Crystal & Symmetry & Case & Theory & Remark & Result \\
\hline
the gas-phase reaction SnCl2(NH2)2 → SnCl(NH2)2 + Cl & - & - & r2SCAN-D4//PBE0-D3(BJ) & - & bond strength as the dissociation enthalpy at T = 298 K 356.6 kJ mol⁻¹ \\
am-HfO2 with a surface OH concentration of 6.7 per nm² & - & S atom (bonded to H and C, and to Hf of the surface) of intact adsorbed HexSH, surface coverage 0.84 nm⁻² & PBEsol ΔSCF on r2SCAN+rVV10 geometries & its lab check passed, but had no case like this; one small patch, and a learned potential made the glass & binding energy Eb of the sulfur 2p3/2 level with respect to the vacuum level of the surface without adsorbates (calibrated to one measured line) 168.02 eV \\
alpha-quartz silica & P3_221, No. 154 & Li interstitial, total magnetization (μB): 1 for q = 0, 0 for q = -1 & HISS & one charge is never the lowest (negative U); one vibration describes it poorly; such values missed their lab check & Huang–Rhys factor on the q = 0 potential energy surface, starting from the q = -1 structure 35; ħω_eff, charge state q = 0, along the 0/-1 configuration coordinate 60 meV; Huang–Rhys factor on the q = -1 potential energy surface, starting from the q = 0 structure 66; ħω_eff, charge state q = -1, along the 0/-1 configuration coordinate 39 meV; spectral width of the emission at T = 0 K (h⁺ capture, initial q = -1) 0.59 eV \\
hexagonal gallium nitride & P6_3mc, No. 186 & hexagonal wurtzite, hydrostatic pressure held at 8 GPa, stretched along [2-1-10], other stresses kept at their hydrostatic values, stress and strain zeroed after pressurization & r2SCAN & - & interatomic distance of the most elongated Ga-N neighbor pair at 12.5% strain in tension 2.001 Å; interatomic distance of the most elongated Ga-N neighbor pair at 15% strain in tension 2.019 Å; interatomic distance of the most elongated Ga-N neighbor pair at 17.5% strain in tension 2.038 Å; interatomic distance of the most elongated Ga-N neighbor pair at 20% strain in tension 2.056 Å; interatomic distance of the most elongated Ga-N neighbor pair at 22.5% strain in tension 2.072 Å; interatomic distance of the most elongated Ga-N neighbor pair at 23.8% strain in tension 2.077 Å \\
gas-phase reaction Ag(acnac) → Ag + acnac & - & acnac: 4-methylamino-3-penten-2-onato & a collision-limit estimate on CCSD(T)//PBE0-D3(BJ) & not checked against measurements & log10 of the upper limit to the high-pressure-limit rate constant (s⁻¹) at 200 °C -7.5; log10 of the upper limit to the high-pressure-limit rate constant (s⁻¹) at 300 °C -3.2; log10 of the upper limit to the high-pressure-limit rate constant (s⁻¹) at 400 °C -0.2 \\
gaseous IrO(OH) & - & name: hydroxooxoiridium & ωB97M-V//ωB97X-D3(BJ) & - & multiplicity of the electronic ground state 1 \\
bare, unpassivated NiSi(010) (space group No. 62, Pnma setting, b shortest) & - & C atom (bonded to H and 2 C; one of 2 alike) of intact adsorbed Pt(MeCp)Me3, surface coverage 0.89 nm⁻² & r2SCAN on r2SCAN+rVV10 geometries & the thin slab distorts; the surface is metastable, as it has a lower form; partly dissociated, with a bond stretched by over 18%; at best metastable, as a reacted form is lower & ground-state Bader charge of C 0.07 e; net Bader charge of the core-ionized carbon atom, core-hole charge included -1.23 e; adsorbate Bader electron gain in the core-hole state (overstates charge transfer) 0.74 \\
amorphous Ga-Zn-O with Ga:Zn = 1:5 & - & Zn atom (bonded to 4 O; 3.87 Å from the defect) at interstitial H (charge -1; as a hydroxyl; nearest metals Zn at 2.4 Å, Zn at 2.4 Å, Zn at 2.4 Å, Ga at 2.9 Å and Zn at 2.9 Å) & r2SCAN & not checked against measurements; a learned potential made the glass; metals trap two of the electrons, and in HSE06 such forms are almost never as stable as charge +1; without the cell's charged background, about 0.2 eV higher per unit of positive charge; with the core hole its sign may differ & ΔEB(Zn 1s, initial state) with respect to the pristine-film Zn average 0.69 eV; initial-state chemical shift of the Zn 1s XPS binding energy from the same atom's defect-free value 0.09 eV \\
gaseous SiMe2(SiMe3)⁻ & - & singlet, anion of: dimethyl(trimethylsilyl)silicon & ωB97X-D3(BJ) & - & Hirshfeld atomic charge of central Si -0.22 e; sum of Hirshfeld atomic charges within each CH3 ligand -0.24 e; Hirshfeld charge on the trimethylsilyl ligand -0.30 e \\
the reaction SiBrI3* → SiI3* + Br* on Si-terminated TaSi2(10-12) & - & - & optB88-vdW//rev-vdW-DF2 & not checked against measurements & surface reaction energy ΔE, each adsorbate in its own cell -1.43 eV \\
one additional In atom in an H-free amorphous SiOC network with 9% C & - & charge state q = +1, lowest-energy site per supercell, averaged over supercells & r2SCAN & this method missed its lab check; the glass is a bond-switching model & d_min(In–X), X = any neighbouring atom 2.74 Å \\
In-Ga-Zn oxide (amorphous, 1:1:2 metal atomic ratio) & - & O atom (bonded to 1 Ga and 2 Zn; 2.70 Å from the defect) at an O vacancy (charge 0; the missing O was bonded to 1 In and 2 Zn; nearest metals In at 1.8 Å, Zn at 1.8 Å, Zn at 2.2 Å, Zn at 2.8 Å and In at 3.4 Å) & r2SCAN & such values missed their lab check; a learned potential made the glass & ¹⁷O quadrupole coupling constant (C_Q) 4.27 MHz; ηQ 0.63 \\